Computed values

compound; symmetry; case; functional; mean distance to the nearest neighbour [Å]; distance between the film's outermost nuclei [Å]; shortest distance between two atoms [Å]
Mn3Ni; P63/mmc, hexagonal; (10-10) surface plane, 4.3 Å thick film; r2SCAN; 2.324; 2.700; 2.288
BaCaZn; C2/m, monoclinic; (010) surface plane, 6.7 Å thick film; r2SCAN; 3.005; 4.892; 2.483
Mg5Pt6Al; Immm, orthorhombic; (001) surface plane, 6.2 Å thick film; r2SCAN; 2.626; 4.707; 2.519
BaRh2GaAs; I4mm, tetragonal; (100) surface plane, 8.4 Å thick film; r2SCAN; 2.581; 6.664; 2.354
Rh3Cu; R-3m, rhombohedral; (11-20) surface plane, 8.0 Å thick film; r2SCAN; 2.535; 6.459; 2.500
yttrium selenide fluoride; P63/mmc, hexagonal; (10-10) surface plane, 7.0 Å thick film; HSE06; 2.411; 7.545; 1.958
Ni2AgSn; Ama2, orthorhombic; (100) surface plane, 8.8 Å thick film; r2SCAN; 2.561; 7.290; 2.447
V3Ag2; I4/mmm; (110) surface, 4.2 Å film; r2SCAN; 2.448; 2.251; 2.281